Computed values

| crystal | symmetry | case | method | remark | result |
|---|---|---|---|---|---|
| 4H-SiC | P6$_3$mc | Mg$_\text{Si}$-Vac$_\text{Si}$ associate, 4H structure, complex on a Si k-site and a second Si k-site, net charge +1, spin state S = 3/2, approximate point group C1 | PBEsol on HSE06 geometries | a state with opposed spins is lower; the ground state is unsure | total spin-up minus spin-down population of the C atoms 2.71 electrons; total spin-up minus spin-down population of the Mg atoms 0.05 electrons; total spin-up minus spin-down population of the Si atoms 0.25 electrons |
| alpha-quartz SiO$_2$ | - | C$_\text{O}$-H$_\text{i}$ associate, charge state 0, total spin 1/2, approximate point group C1 | r2SCAN on HSE06 geometries | - | total spin-up minus spin-down population of the C atoms 0.78 electrons; total spin-up minus spin-down population of the H atoms 0.06 electrons; total spin-up minus spin-down population of the O atoms 0.12 electrons; total spin-up minus spin-down population of the Si atoms 0.03 electrons |
| cubic diamond (C) | - | Cl$_\text{C}$, Q = -2, S = 1/2, point group ~Cs | HSE | - | total spin-up minus spin-down population of the C atoms 0.80 electrons; total spin-up minus spin-down population of the Cl atoms 0.20 electrons |
| diamond cubic Si | Fd-3m | Sn on Si's site next to interstitial C, charge -1, spin 1/2, about Cs symmetry | r2SCAN on HSE06 geometries | probably depends on the cell's size | total spin-up minus spin-down population of the C atoms 0.01 electrons; total spin-up minus spin-down population of the Si atoms 0.97 electrons; total spin-up minus spin-down population of the Sn atoms 0.02 electrons |
| monoclinic HfO$_2$ | P2$_1$/c | C$_\text{O}$-C$_\text{O}$ associate, net charge +1, electron spin 1/2, host O sites with 3 bonds to Hf averaging 2.08 Å and 3 averaging 2.08 Å, symmetry close to C1 | PBEsol on HSE06 geometries | - | total spin-up minus spin-down population of the C atoms 0.49 electrons; total spin-up minus spin-down population of the Hf atoms 0.31 electrons; total spin-up minus spin-down population of the O atoms 0.20 electrons |
| MgO | Fm-3m | C on O's site, charge +3, spin 1/2, about Cs symmetry | r2SCAN on HSE06 geometries | this charge is never the stable one | total spin-up minus spin-down population of the C atoms 0.62 electrons; total spin-up minus spin-down population of the Mg atoms 0.10 electrons; total spin-up minus spin-down population of the O atoms 0.28 electrons |
| sinoite (Si$_2$N$_2$O) | - | C$_\text{N}$-C$_\text{N}$ associate, charge state +1, total spin 1/2, approximate point group C1 | PBEsol on HSE06 geometries | this charge is never the stable one | total spin-up minus spin-down population of the C atoms 0.68 electrons; total spin-up minus spin-down population of the N atoms 0.16 electrons; total spin-up minus spin-down population of the O atoms 0.11 electrons; total spin-up minus spin-down population of the Si atoms 0.05 electrons |
| beta-Si$_3$N$_4$ | - | C$_\text{Si}$-C$_\text{Si}$ associate, charge state -1, total spin 1/2, approximate point group C1 | HSE | this charge is never the stable one | total spin-up minus spin-down population of the C atoms 0.68 electrons; total spin-up minus spin-down population of the N atoms 0.20 electrons; total spin-up minus spin-down population of the Si atoms 0.12 electrons |
| β-Ga$_2$O$_3$ | C2/m | C$_\text{O}$-Vac$_\text{O}$ associate, spin-1/2 complex with charge +1 and roughly Cs symmetry, on one O site with 3 bonds to Ga averaging 1.91 Å and another with 4 averaging 2.01 Å | r2SCAN on HSE06 geometries | this charge is never the stable one | total spin-up minus spin-down population of the C atoms 0.83 electrons; total spin-up minus spin-down population of the Ga atoms 0.02 electrons; total spin-up minus spin-down population of the O atoms 0.14 electrons |